DFT results

## AgZnGaTe3 [C2221]
r2SCAN+rVV10 results
magnetic moment: 0.00 Bohr magnetons per atom